{"compound": "TiN(100) with O on N sites, 11.2 per nm², starting from the bare surface", "system": "recoil ejection of TiO from the surface, outward-normal kick to the whole TiO group incl. shared ligands, 4 Ti-O and 3 O-Ti bonds to the surface, Ti 0.88 Å below the highest atom, 0.71 nm² cell, 0 K, single trajectory at 7.328 eV recoil", "method": "r²SCAN molecular dynamics", "gain in potential energy (at 12.82 fs) [eV]": 1.41, "gain in potential energy (at 25.28 fs) [eV]": 2.68, "gain in potential energy (at 41.71 fs) [eV]": 4.13, "gain in potential energy (at 63.97 fs) [eV]": 4.75, "gain in potential energy (at 111.15 fs) [eV]": 5.14, "gain in potential energy (at 167.29 fs) [eV]": 5.18}
{"compound": "hydroxylated rutile SnO2(110), with 4.7 terminal OH and 4.7 bridging OH per nm²", "system": "reaction O-Sn(iPr)(NMe2)2* + H2O → O-Sn(iPr)(NMe2)(OH)* + HNMe2 (co-reactant's ligand exchange; following O-H* + Sn(iPr)(NMe2)3 → O-Sn(iPr)(NMe2)2* + HNMe2; the grafted Sn is bonded to one O of the surface), 1.29 nm² cell", "method": "transition-state theory on HSE06-D3(BJ)//r²SCAN+rVV10", "remark": "r2SCAN+rVV10 missed its lab check on barriers; a lower path may exist; sensitive to the slab's thickness", "log10 of the rate of crossing the barrier in s⁻¹ (from the gas at 1 Torr, per free site, 100 °C)": 3.8, "log10 of the rate of crossing the barrier in s⁻¹ (from the gas at 1 Torr, per free site, 200 °C)": 3.4, "log10 of the rate of crossing the barrier in s⁻¹ (from the gas at 1 Torr, per free site, 300 °C)": 3.2, "log10 of the rate of crossing the barrier in s⁻¹ (from the gas at 1 Torr, per free site, 400 °C)": 3.0, "log10 of the rate constant of crossing the barrier in s⁻¹ (from the adsorbed state, 100 °C)": 6.4, "log10 of the rate constant of crossing the barrier in s⁻¹ (from the adsorbed state, 200 °C)": 7.6}
{"compound": "Si3H8 on the Si-terminated (110) surface of Mo3Si precovered with 14.8 F/nm²", "system": "surface cell area 1.35 nm²", "method": "rev-vdW-DF2", "remark": "the surface itself rearranges; the layer rearranges into a lower form than its reference; it may split as it lands; may include a further rebuilding of the surface", "longest Si-H bond length within the adsorbate [Å]": 1.50, "Si-Si bond length within the adsorbate [Å]": 2.35}
{"compound": "reaction of the HF2⁻ anion with Si(OH)2F–OSi(OH)3 (model compound for SiO2) that cleaves the Si–O linkage in water", "system": "associative pathway, 4 additional explicit waters, etchant concentration 1 mol/L", "method": "PBE0-D3(BJ)/SMD//B3LYP-D4", "remark": "this method missed its lab check; the vibrations don't confirm a saddle", "Gibbs energy of the second transition state relative to the separated reactants (Si-O breaks and H transfer, 25 °C) [kJ/mol]": 29.9}
{"compound": "zinc-blende AlAs", "system": "Cr incorporated on the Al sublattice, M_tot = 3 μ_B at q = 0, M_tot = 4 μ_B at q = -1", "method": "HISS + one-dimensional multiphonon theory with HSE06 coupling", "remark": "from an extrapolated curve; other routes probably dominate; such values missed their lab check badly, and real capture can be far faster", "direct multiphonon capture cross-section at 300 K (hole capture at charge -1) [cm²]": 4.2e-22}
{"compound": "a free-standing (100) film of 6 cation layers cut from antipolar orthorhombic (Pbca) Hf0.5Zr0.5O2", "system": "indexed on a 10.0 × 5.2 × 5.1 Å cell, Hf and Zr in alternate planes, with 1 × (O replaced by NH) on each face per 27 Å² cell", "method": "LDA on r²SCAN+rVV10 geometries", "remark": "not checked against measurements; the bare film is only metastable", "energy change from the bare film (per O replaced by NH, taking up NH3 and giving off H2O, negative if favorable) [eV]": 1.383}
{"compound": "hexagonal La2O3", "system": "Fe incorporated on the La sublattice, charge +1, spin 3, about Cs symmetry, nucleus: La with 7 O at 2.32 to 2.73 Å, 3.38 Å from the atom with the most spin, mean of 2 alike", "method": "DFT-HSE06", "remark": "hardly checked against measurements for such a metal; the isotropic part lacks core polarization", "isotropic ¹³⁹La hyperfine coupling a [MHz]": 4.25, "axial ¹³⁹La hyperfine coupling b (A∥ = a + 2b) [MHz]": 0.63}
{"compound": "α-cristobalite SiO2(101) surface with 4.9 single silanol groups/nm²", "system": "reaction O-Mg(C5H5)* + N2H4 → O-Mg(NHNH2)* + CpH (co-reactant's ligand exchange; following O-H* + MgCp2 → O-Mg(C5H5)* + CpH; the grafted Mg is bonded to one O and one OH of the surface), 1.63 nm² supercell", "method": "transition-state theory on rev-vdW-DF2//r²SCAN+rVV10", "remark": "r2SCAN+rVV10 missed its lab check on barriers; a lower path may exist; the products lie above the transition state", "log10 of the rate of crossing the barrier in s⁻¹ (from the gas at 1 Torr, per free site, 200 °C)": 2.5, "log10 of the rate of crossing the barrier in s⁻¹ (from the gas at 1 Torr, per free site, 300 °C)": 2.3, "log10 of the rate of crossing the barrier in s⁻¹ (from the gas at 1 Torr, per free site, 400 °C)": 2.2, "log10 of the rate constant of crossing the barrier in s⁻¹ (from the adsorbed state, 100 °C)": 0.7, "log10 of the rate constant of crossing the barrier in s⁻¹ (from the adsorbed state, 200 °C)": 3.2, "log10 of the rate constant of crossing the barrier in s⁻¹ (from the adsorbed state, 300 °C)": 4.8}
{"compound": "amorphous Al2O3 capped with amorphous HfO2", "system": "interstitial H (charge +1; 4.9 Å into the amorphous Al2O3 from the interface; nearest its centre are H at 0.0 Å, O at 1.0 Å and O at 1.4 Å) in a stack", "method": "PBEsol on HSE06 geometries", "remark": "atoms' shifts narrowly missed their lab check; one small model of the interface", "initial-state O 1s binding-energy shift caused by the defect (one atom 1.0 Å from the defect's centre) [eV]": 1.17, "initial-state O 1s binding-energy shift caused by the defect (one atom 1.4 Å from the defect's centre) [eV]": 0.94, "initial-state Al 2p binding-energy shift caused by the defect (one atom 2.2 Å from the defect's centre) [eV]": 0.51, "initial-state Al 2p binding-energy shift caused by the defect (one atom 2.4 Å from the defect's centre, the lower in value of 2 sorts there) [eV]": 0.46, "initial-state Al 2p binding-energy shift caused by the defect (one atom 2.4 Å from the defect's centre, the higher in value of 2 sorts there) [eV]": 0.91, "initial-state O 1s binding-energy shift caused by the defect (one atom 2.6 Å from the defect's centre, the lower in value of 2 sorts there) [eV]": 0.34}
{"compound": "InMe3 adsorbed on hydroxylated monoclinic ZrO2(001), with 7.5 bridging OH per nm²", "system": "associative (non-dissociative) adsorption at 0.93 nm⁻²", "method": "r²SCAN+rVV10", "shortest bond from adsorbate In to surface O [Å]": 2.29, "largest change in In-C bond length on adsorption [Å]": 0.042}
{"compound": "amorphous SiO2 (OH/Si = 1/6, modeled as Si36O75H6)", "system": "reaction Si-OH + H2S → Si-SH + H2O of one molecule with one Si-OH bond, at one 1.61 Å bond picked as typical, with the attacked Si bonded to 4 O, and the leaving O to 1 H and 1 Si at an angle of 120° to the bond, at the transition state", "method": "r²SCAN+rVV10", "remark": "the glass is a bond-switching model", "Bader charge of the attacked Si [e]": 3.16, "Bader charge of the leaving O [e]": -1.33, "Bader charge of the molecule's S [e]": -0.42, "Bader charge of the transferred H [e]": 0.39}
{"compound": "amorphous Ga2O3 (a-Ga2O3)", "system": "O atom (bonded to 4 Ga; 3.60 Å from the defect) at interstitial H (charge -1; as a hydroxyl; nearest metals Ga at 2.4 Å, Ga at 2.5 Å, Ga at 2.7 Å, Ga at 3.3 Å and Ga at 3.3 Å)", "method": "DFT-r2SCAN", "remark": "not checked against measurements; a learned potential made the glass; metals trap two of the electrons; includes a lasting rearrangement of the glass; without the cell's charged background, about 0.2 eV higher per unit of positive charge; with the core hole its sign may differ", "initial-state O 1s binding-energy shift (relative to its element's mean in the defect-free film) [eV]": -0.33, "initial-state O 1s binding-energy shift (relative to the same atom without the defect) [eV]": -0.36}